DFT results

a learned potential, harmonic, on a structure that the potential relaxed and DFT didn't predicts that Ru3ZrC (#221) has a lowest Γ-point optical phonon frequency from a machine-learned potential (negative if imaginary) of 171 cm^-1, a highest Γ-point phonon frequency without LO-TO splitting (machine-learning potential) of 562 cm^-1, a minimum phonon frequency over cell-doubling q-points with a machine-learned interatomic potential (negative values denote imaginary frequencies) of 127 cm^-1, a largest imaginary phonon frequency from a machine-learning potential (given as negative, 0 if none) of 0 cm^-1, a MLIP maximum phonon frequency of 750 cm^-1 and an average phonon frequency from a machine-learning interatomic potential of 277 cm^-1.